First-principles data

wurtzite ZnO (P63mc), interstitial O, charge +1, spin 1/2, about C1 symmetry, nucleus: Zn with 4 O at 1.92 to 2.10 Å, 2.1 Å from the atom with the most spin by DD-PBE0 on HSE06 geometries => quadrupole coupling eQVzz/h of ⁶⁷Zn 42.6 MHz, net spin on the atom (in its Voronoi cell) 0.015 electrons